Simulation summary

C3Ge2Si4Sn [P3m1] was studied in r2SCAN, where its unit-cell parameter a equals 3.484 Å and its c lattice constant equals 14.69 Å.
Within SevenNet-l3i5 (machine-learned potential), F incorporated on the O sublattice in NbO [Pm-3m] (sublattice concentration 1/12) is found to have a substitution energy E_sub of 1.2 eV.
Within PBEsol, the (110) surface of AgCu2 [I4/mmm] (7.7 Å film) is found to have a density of states within about 0.2 eV of the Fermi energy of 0.336 states/eV per atom.
AgCaCu4 [F-43m] was studied in LDA, where its density of states within about 0.4 eV of the Fermi energy equals 0.409 states/eV per atom.